Within scalar-relativistic PBE0, an isolated pair of neutral Cr and Pd atoms (lowest electronic state found, relative to the separate atoms) (remark: not checked against measurements) is found to have an interaction energy at a separation of 1.2 Å of 43.99 eV, an interaction energy at a separation of 1.3 Å of 27.29 eV, an interaction energy at a separation of 1.4 Å of 17.21 eV, an interaction energy at a separation of 1.5 Å of 10.40 eV, an interaction energy at a separation of 1.6 Å of 5.873 eV and an interaction energy at a separation of 1.8 Å of 1.246 eV.
Within scalar-relativistic Hartree-Fock, an isolated pair of neutral Cl and Co atoms (lowest electronic state found, relative to the separate atoms) (remark: not checked against measurements) is found to have an interaction energy at a separation of 1.8 Å of -0.559 eV.
an isolated neutral P–Ni atom pair (lowest electronic state found, relative to the separate atoms) was studied in scalar-relativistic ωB97M-V (remark: not checked against measurements), where its interaction energy at a separation of 0.5 Å equals 812.8 eV, its interaction energy at a separation of 0.6 Å equals 469.8 eV, its interaction energy at a separation of 0.7 Å equals 270.8 eV, its interaction energy at a separation of 0.8 Å equals 152.6 eV, its interaction energy at a separation of 0.9 Å equals 88.21 eV and its interaction energy at a separation of 1 Å equals 52.42 eV.
an isolated neutral S–I atom pair (lowest electronic state found, relative to the separate atoms) was studied in scalar-relativistic ωB97M-V (remark: not checked against measurements), where its interaction energy at a separation of 1.2 Å equals 71.52 eV, its interaction energy at a separation of 1.3 Å equals 47.49 eV, its interaction energy at a separation of 1.4 Å equals 30.57 eV, its interaction energy at a separation of 1.5 Å equals 18.89 eV, its interaction energy at a separation of 1.6 Å equals 10.98 eV and its interaction energy at a separation of 1.8 Å equals 2.292 eV.